Ca2BiBr (C2/c); DFT (r2SCAN); formation energy: -1.51 eV per atom
trigonal Ru3Rh3Pt4Ge2 (ruthenium rhodium platinum germanide) (P3m1, #156); r2SCAN+rVV10; formation energy: -0.06 eV per atom
tetragonal ZnZr4Sn3Te4 (zinc zirconium tin telluride) (P-42m, #111); DFT (r2SCAN); formation energy: -0.76 eV per atom
orthorhombic TaPtSi (tantalum platinum silicide) (Pnma, #62); DFT (r2SCAN); formation energy: -0.76 eV per atom
SrCuMg30O32 (P4/mmm); r2SCAN+U; formation energy: -2.93 eV per atom
orthorhombic AlC2NSi2 (Pmn2_1, #31); DFT (r2SCAN); formation energy: -0.72 eV per atom
rhombohedral Ca5In2O6 (calcium indium oxide) (R-3m, #166); DFT (r2SCAN); formation energy: -2.65 eV per atom
cubic Cu4Si (copper silicide) (P2_13, #198); DFT (r2SCAN); formation energy: -0.08 eV per atom
cubic BBiInPd6 (F-43m, #216); DFT-PBEsol; formation energy: -0.37 eV per atom
monoclinic AsInTeZn (Cc, #9); r2SCAN+rVV10; formation energy: -0.42 eV per atom
rhombohedral CoNi2Cu4 intermetallic (R-3m, #166); DFT (r2SCAN); formation energy: 0.02 eV per atom
hexagonal B3C13Rb2 (P6/mmm, #191); DFT (r2SCAN); formation energy: -0.11 eV per atom
monoclinic NbMo3Co4Si4 (niobium molybdenum cobalt silicide) (Cm, #8); DFT (r2SCAN); formation energy: -0.47 eV per atom
tetragonal Pd2Pt2Be3 intermetallic (I4/mmm, #139); DFT (r2SCAN); formation energy: -0.62 eV per atom
tetragonal Al3CuP2Se2 (P-4m2, #115); r2SCAN+rVV10; formation energy: -0.73 eV per atom
orthorhombic CaYAlO4 (calcium yttrium aluminum oxide) (Cmcm, #63); DFT (r2SCAN); formation energy: -3.49 eV per atom
monoclinic GaTe (C2/m, #12); r2SCAN+D4; formation energy: -0.42 eV per atom [lab value: formation enthalpy = -78.8 kJ/mol (298 K, calorimetry)]
monoclinic Cu3Sc2AlO6 (copper scandium aluminum oxide) (C2/m, #12); DFT (r2SCAN); formation energy: -2.46 eV per atom
hexagonal NiMoN2 (nickel molybdenum nitride) (P6_3/mmc, #194); DFT (r2SCAN); formation energy: -0.33 eV per atom
Mg3N6Te2 (C2/m); r2SCAN+rVV10; formation energy: -0.06 eV per atom
rhombohedral LiBe6I13 (lithium beryllium iodide) (R-3, #148); r2SCAN+rVV10; formation energy: -0.63 eV per atom
trigonal Sc6Hf15C19 (scandium hafnium carbide) (P-3, #147); DFT (r2SCAN); formation energy: -0.90 eV per atom
BaLa2Co2ThO8 (P4/mmm); hybrid DFT (HSE06); formation energy: -2.88 eV per atom
Cu3PSe2S2 (Pmn21); hybrid DFT (HSE06); formation energy: -0.32 eV per atom